First-principles data

crystal  space group  system  theory  result
Hf6Co4Cu5Au  Amm2  -1.6% uniaxial strain along [001]  r²SCAN+rVV10  theoretical band gap 0.0 eV
Cs2NaLaBr2Cl4  P4/mmm  ordering with P4/mmm symmetry, 33% of pairs unlike  PET-OMAD-S+D3(BJ) (machine-learned potential)  volume 35 Å³/atom
intermetallic CuIn2Bi  R3m  -  WC  volume 24 Å³/atom
half-Heusler UPtSn  -  -  DFT-LDA  elastic constant C12 100.8 GPa; elastic constant C44 35.05 GPa; largest spin moment on one atom 1.796 μB; Poisson's ratio (Hill average) 0.362; longitudinal speed of sound in a polycrystal 3.798 km/s; transverse speed of sound in a polycrystal 1.765 km/s
intermetallic GdRhGa  Cmcm  -  PET-OMat-S (machine-learned potential)  volume 20 Å³/atom
intermetallic AlCu11  C2/m  -  r²SCAN+rVV10  theoretical band gap 0.0 eV
Ba3SrAu2O (barium strontium gold oxide)  C2/m  -  GGA-PBEsol  density of states within about 0.4 eV of the Fermi level 0.722 states/eV per atom
Rb2VBr5  I4mm  -0.8% uniaxial strain along [001]  GGA-PBEsol  spin polarisation near the Fermi level 100 %; largest spin moment on one atom 1.864 μB; energy relative to the unstrained cell 0.058 meV/atom; uniaxial stress, positive in tension -0.063 GPa